First-principles data

PBEsol run on cubic TiCo₇ (space group Fm3̄m), fixed TiRh₇ cell (remark: doubtful; without LO-TO splitting) finished: highest phonon wavenumber at q = 0 (without LO–TO splitting) = 171 1/cm
EAM (force field) run on W8Pd (space group I4/mmm) (remark: without LO-TO splitting) finished: highest phonon wavenumber at q = 0 (without LO–TO splitting) = 206 1/cm